According to GGA-PBEsol, MgCdC₂N₄ (R3̄m, no. 166) has a wavenumber of the lowest-lying optical phonon at the Brillouin zone centre (negative if imaginary) of 38.10 cm-1, an average high-frequency dielectric constant of 3.925, a mean long-wavelength refractive index of 1.981 and a refractive index difference ne − no of 0.631.

According to r²SCAN, Ga5Al2Sb7 (I-4m2) has a formation enthalpy of -0.2 eV per atom.

According to r²SCAN, Cs₂HfO₃ (Cmce, no. 64) has a density of 5.528 g/cm³, a mean NN distance of 2.290 angstrom, a lattice parameter a of 6.446 angstrom, a b lattice parameter of 12.84 angstrom, a c lattice constant of 14.29 angstrom and a d_min(Hf–any atom) of 1.906 angstrom.

At the PBEsol+DMFT level, Mn2SnPb3 (Fmm2) (+2.4% biaxial strain in the (001) plane) shows a largest lasting magnetic moment of any d shell in the paramagnetic regime of 3.312 μB and a maximum equal-time d-shell moment of 3.501 μB.